Calculated properties

Within r²SCAN, SrMg3Pd (P21/m) is found to have a bare conduction-electron plasma energy Ep of 4.26 eV, a minimum Drude plasma frequency over polarization directions of 3.82 eV, a lowest plasmon energy of 8.84 eV, a plasmonic quality factor −ε1/ε2 at 633 nm of 1.6, a solar absorptance at zero transmittance of 24 % and a T_vis of a 10 nm film of 42 %.
ScWIr6 intermetallic (P4/mmm) was studied in r²SCAN, where its bare conduction-electron plasma energy Ep equals 5.38 eV, its lowest plasmon energy equals 13.68 eV, its solar absorptance at zero transmittance equals 38 %, its T_vis of a 10 nm film equals 9 %, its hyperbolic window width equals 0.00 eV and its average interband ε₂ between 800 and 2500 nm equals 34.